Simulation summary

Formula; Space group; Case; Theory; E_vac − EF [eV]
(11-20) InBNSb surface; P3m1, trigonal; thickness t = 5.4 Å; rev-vdW-DF2; 4.69